First-principles data

1. YCu2Si2 in I4/mmm, (100) surface, 7.9 Å film: r²SCAN surface energy 1.78 J/m2
2. GaFe4Ge3 in R3, neutral Fe vacancy (next to 6 Fe, 2 Ga and 5 Ge), supercell size: 32 atoms: PBEsol density of states within about 0.4 eV of the Fermi level 0.840 states/eV per atom, spin polarisation near the Fermi level -49.50 %, net spin moment of the cell 18.29 μB, largest spin moment on one atom 1.666 μB